Simulation summary

HSE06 ΔSCF on r2SCAN+rVV10 geometries run on (-111)-oriented monoclinic HfO2 after surface hydroxylation (2.3 × 10¹⁴ terminal and 2.3 × 10¹⁴ bridging OH groups/cm²), surface Hf atom (bonded to 6 O, and to N of the adsorbate; 1.7 Å below the adsorbate-free surface's top heavy atom; one of 2 alike) beside intact adsorbed Zr(NMe2)4, areal coverage of 0.76 per square nanometer (remark: its lab check passed, but had no case like this; at best metastable, as a reacted form is lower; less sure for a transition metal in a compound) finished: ΔBE(Hf 4f7/2) vs. the substrate peak = -0.04 eV